Formula & Space group & Method & Electron effective mass m* [m0] \\
\hline
Na2HgSiSe4 & I-42m, No. 121 & r²SCAN & 0.28 \\